We ran PBEsol ΔSCF on r2SCAN+rVV10 geometries on a surface Ru atom (bonded to 9 Ru, and to O of the adsorbate; level with the adsorbate-free surface's top heavy atom) beside intact adsorbed EtCOOH on bare Ru(0001) (coverage 0.99 per nm²) (remark: its lab check passed, but had no case like this) and found that its binding energy E_b of the ruthenium 3d5/2 level with respect to the Fermi energy after calibration to one experimental line is 279.90 eV and its binding energy offset of the ruthenium 3d5/2 photoemission peak from the substrate's own peak is -0.09 eV.
When a surface Ru atom (bonded to 6 Al and 4 Ru, and to F of the adsorbate; 0.1 Å above the adsorbate-free surface's top heavy atom) beside intact adsorbed CF3 on clean (110)-oriented RuAl surface (adsorbate coverage of 1.00 per nm²) is calculated with PBEsol ΔSCF on r2SCAN+rVV10 geometries (remark: its lab check passed, but had no case like this; its calibration, in a metal, may not carry over; at best metastable, as a reacted form is lower), the binding energy E_b of the ruthenium 3d5/2 level with respect to the Fermi energy after calibration to one experimental line is 278.63 eV.